compound & symmetry & method & theoretical band gap [eV] \\
\hline
monoclinic BaHCl$_{3}$ & #14 & HSE06 hybrid DFT & 6.84 \\
orthorhombic Ni$_{6}$InSb & #25 & r2SCAN meta-GGA & 0.00 \\
CuV2Te2O10 & P-1 & r2SCAN meta-GGA & 1.17 \\
Pb(O2)Br2 & C2/m & HSE06 hybrid DFT & 3.57 \\
monoclinic Tl$_{3}$La$_{2}$CeTe$_{6}$ & #12 & HSE06 hybrid DFT & 1.31 \\
cubic Ca$_{3}$Mn$_{2}$V$_{3}$O$_{12}$ & #230 & HSE06 hybrid DFT & 0.00 \\
orthorhombic Sr$_{2}$TeSe$_{5}$ & #18 & HSE06 hybrid DFT & 0.34 \\
trigonal PdPtBr$_{6}$ & #162 & HSE06 hybrid DFT & 1.85 \\